First-principles data

With DFT-r2SCAN, we obtain for TiRuAl2 in F-43m (+1.5% biaxial strain in the (111) plane) a mean electron mass of 0.40 electron masses. With DFT-PBEsol, we obtain for Au2ZnSiS2Te2 in C2, monoclinic (remark: doubtful: two programs disagree under PBEsol) a mean electron mass of 0.28 electron masses. Calculations on SrTiIrGa in F-43m, cubic with SCAN yield a mean electron mass of 0.92 electron masses. Calculations on KCdCO3F in P-6m2, hexagonal with DFT-r2SCAN yield a mean electron mass of 0.44 electron masses. With DFT-r2SCAN, we obtain for ilmenite-type CdSnO3 (-1.2% uniaxial strain along [1-100]) a mean electron mass of 0.21 electron masses. Calculations on RbHg2GaTe4 in I222 (on the lattice of RbHg2InTe4) with MGGAC yield a mean electron mass of 0.27 electron masses. With DFT-r2SCAN, we obtain for Ti2GeSiO8 in I-4, tetragonal (on the lattice of Zr2GeSiO8) (remark: doubtful) a mean electron mass of 2.52 electron masses. With GLLB-SC, we obtain for KLiNb2S6 in R3 (+2% biaxial strain in the (10-10) plane) (remark: doubtful) a mean electron mass of 1.33 electron masses. Calculations on C6H12N2Te4Sn in C2/c, monoclinic with HISS+SOC yield a mean electron mass of 1.42 electron masses. With r2SCAN+SOC, we obtain for weberite-type La3NbO7 in Pnma, orthorhombic (+2.4% biaxial strain in the (100) plane) (remark: doubtful) a mean electron mass of 1.54 electron masses. Calculations on SO3 in P-42_1c, tetragonal with rev-vdW-DF2 yield a mean electron mass of 0.81 electron masses. With MS0, we obtain for Li2RaSiSe4 in I-42m, tetragonal a mean electron mass of 0.42 electron masses.